{"compound": "Si vacancy on the Si-terminated (101) surface of C11b WSi2", "system": "most stable termination, unreconstructed", "method": "RPBE + transition-state theory with r2SCAN vibrations", "remark": "the same calculation in r2SCAN missed its lab check on pure metals' adatoms; this ideal face wouldn't be stable in equilibrium", "log₁₀(D_∥ / cm² s⁻¹) of the defect at 300 °C, parallel to [010]": -10.6}
{"compound": "amorphous Na2Si2O5 network", "system": "one Ar atom, at one cell's bottleneck, in a ring of 2 Na, 4 Si and 6 O atoms, centred 2.14 Å from the nearest atom of the undisturbed glass, closest contact Ar to O 2.58 Å", "method": "rev-vdW-DF2 on r2SCAN+rVV10 geometries", "remark": "not checked against measurements; a learned potential made the glass", "permeation energy barrier ΔE_perm (top of the easiest pathway through the glass, with the free gas as zero) [eV]": 1.88, "diffusion energy barrier ΔE_diff (top of the easiest pathway through the glass, with the lowest-energy site as zero) [eV]": 2.04}